Computed values

Calculations on the B2 FeV (1 1 0) surface (12.0 Å thin film) with r²SCAN+rVV10 (remark: doubtful: it includes the strain energy of another functional's geometry) yield a surface energy of 2.9 J/m². With DFT (PBEsol), we obtain for neutral antisite Sn on the Si sublattice (site 9 of 9) in ordered Sn0.1Si0.9 [Cm, No. 8] (30-atom host supercell, Si-rich regime) a formation energy of -0.2 eV. Calculations on SnSi5Ge5C [Pm, No. 6] with DFT (PBEsol) yield a density of states within about 0.4 eV of the Fermi level of 0.126 states/eV per atom. Calculations on a neutral Te vacancy (site 5 of 9) in a sheet of Bi5SbTe9 (30-atom cell) with DFT (r2SCAN) yield a height between the outermost atoms of 7.521 Å, a mean outward shift of the defect site's first shell of neighbours of -0.106 Å and a largest shift of a host atom of 0.421 Å. Calculations on neutral antisite S on the Se sublattice in ordered InSe0.5S0.5 [R3m, No. 160] (supercell of 28 atoms) with DFT (LDA) yield a calculated widest gap near the Fermi level of 0.344 eV and a calculated gap between filled and empty levels of 0.344 eV. Calculations on P-site Si in Ga2InPAs2 [Cm, No. 8] (sublattice concentration 1/5) with DFT (r2SCAN) yield a lattice constant a of 7.033 Å, a lattice constant b of 12.20 Å, a lattice constant c of 4.057 Å, a mean distance from the doped site to its 4 nearest neighbours of 2.454 Å and a change in volume per atom of 0.530 %. With hybrid DFT (HSE06), we obtain for TiHf2SrBa2O9 [Cmmm, No. 65] a calculated band gap of 4.0 eV. With MACE-MPA-0 (machine-learned potential), we obtain for the α-zirconium monosilicide (0 0 1) surface (7.9 Å thin film) a surface energy of 2.2 J/m². With optB88-vdW, we obtain for the SnCdCu2O4 (0 1 0) surface [C2/m, No. 12] (8.1 Å thin film) an ionization potential of 4.9 eV. Calculations on Si2GeC [P-4m2, No. 115] with DFT (PBE) yield a volume of 15 Å³ per atom. With DFT (PBEsol), we obtain for the FeTeSe (1 0 0) surface [Pmn21, No. 31] (7.5 Å thin film) (remark: doubtful) a work function of 4.9 eV. Calculations on the ordered In0.5Ga0.5P (11-20) surface [P3m1, No. 156] (6.0 Å thin film) with LAK yield an electron affinity of 4.3 eV. Calculations on the ordered AlP0.25As0.5Sb0.25 (0 1 0) surface [Cm, No. 8] (4.1 Å thin film) with DFT (LDA) yield a calculated smallest direct gap of 1.929 eV. With DFT (PBEsol), we obtain for a (001)-cut slab of nickel monoboride (thickness ≈ 9 Å) a calculated band gap of 0.0 eV. With DFT (PBE), we obtain for the ordered Cd0.6Zn0.4S0.4Se0.6 (0 1 0) surface [Cm, No. 8] (8.3 Å thin film) an ionization potential of 5.8 eV. Calculations on the neutral O vacancy (next to 2 Ge and 1 Sn) in ordered Sn0.5Ge0.5O2 [Pmn21, No. 31] (supercell of 24 atoms) with hybrid DFT (HSE06) yield a calculated widest gap near the Fermi level of 1.636 eV and a calculated gap between filled and empty levels of 1.636 eV. With DFT (PBE), we obtain for YLuO3 [R32] a lattice constant a of 5.746 Å and a lattice constant c of 15.11 Å. Calculations on a (111) film of In (about 9 Å thick, with Sn for the outermost In) with DFT (r2SCAN) yield a work function of 4.3 eV. With DFT (PBE), we obtain for the eta2-CuAl (1 0 0) surface [C2/m, No. 12] (15.9 Å thin film) a surface energy of 1.5 J/m². With DFT (PBEsol), we obtain for the (010) surface of Ge2N2O [Cmc21] (5.8 Å film) a mean distance to the nearest neighbour of 1.776 Å, a distance between the film's outermost nuclei of 4.338 Å and a shortest distance between two atoms of 1.744 Å. Calculations on the (1 0 0) surface of anhydrite (calcium sulphate) [Cmcm, No. 63] (3.5 Å thin film) with HSE06@PBE yield a calculated smallest direct gap of 6.827 eV. Calculations on Ag-site Zn in ordered AgCl0.5Br0.5 [R-3m, No. 166] (biaxial ε∥ = -1.5% in (0001) ({111} in cubic indices), 7.14% Zn) with DFT (PBE) yield a lattice constant a of 3.993 Å, a lattice constant c of 20.31 Å, a mean distance from the doped site to its 6 nearest neighbours of 2.644 Å and a change in volume per atom of 0.560 %. With HSE06@PBE, we obtain for a sheet of Ga6Te3SeS2 a calculated band gap of 1.8 eV. Calculations on the AgAu (0 1 0) surface [Pmmn, No. 59] (6.1 Å thin film) with SevenNet-0 (machine-learned potential) yield a surface energy of 0.9 J/m². With DFT (r2SCAN), we obtain for Al-site Zn (site 2 of 3) in ordered Ga0.5Al0.5N [P3m1, No. 156] (8.33% Zn substitution) (remark: doubtful: the moment doesn't fit the electron count, so bands are partly filled on this k-mesh) a net spin moment of the cell of 0.750 μB and a largest spin moment on one atom of 0.163 μB. Calculations on the neutral O vacancy in anatase hafnium dioxide (supercell of 30 atoms) with HSE06@PBE yield a calculated widest gap near the Fermi level of 3.783 eV and a calculated gap between filled and empty levels of 2.384 eV. In the lab, undoped HfO2 (phase not stated) shows a band gap of 5.8 eV (approximate). With PET-MAD-S 1.6 (machine-learned potential), we obtain for Al3PAs2 [Cc, No. 9] a formation energy of -0.7 eV per atom. Calculations on TaZr2C3 [I4/mmm, No. 139] with DFT (PBE) (remark: doubtful: it includes the strain energy of another functional's geometry) yield a formation energy of -0.9 eV per atom. Calculations on Sb substituting for Te (site 1 of 2) in Cd3SSeTe [P1] (1 in 4) with DFT (PBE) yield a lattice constant a of 4.384 Å, a lattice constant b of 7.598 Å, a lattice constant c of 11.83 Å, a mean distance from the doped site to its 4 nearest neighbours of 2.791 Å and a change in volume per atom of -0.403 %. With DFT (r2SCAN), we obtain for LuAl3O6 [R3] a lattice constant a of 4.994 Å and a lattice constant c of 13.22 Å. With rev-vdW-DF2, we obtain for the YLa (11-20) surface [R3m, No. 160] (7.4 Å thin film) a calculated band gap of 0.0 eV. Measurements on bulk YLa (phase not stated) find a band gap of 0 eV (a metal, no gap). With DFT (PBE), we obtain for eta-TiNi3 [P63/mmc] a density of states within about 0.4 eV of the Fermi level of 0.330 states/eV per atom.